Computed values

ScTeCl, two-dimensional (2D) nanosheet, +3% biaxial strain in its plane / r²SCAN / calculated energy band gap 1.68 eV
CuAlCr$_{4}$S$_{8}$ (F$\bar{4}$3m) / GGA-PBE / cell volume per atom 17.7 Å³ per atom
ordered Sr$_{0.5}$Ca$_{0.5}$O (R$\bar{3}$m) / LDA / lowest optical phonon frequency at Γ (imaginary shown as negative) 151.1 cm^-1
In$_{2}$Ga$_{3}$AlP$_{6}$ (P3m1) / GGA-PBEsol / transverse acoustic velocity v$_{T}$ in polycrystalline form 3.221 km s⁻¹ / θ$_{D}$ from elastic constants 381.4 K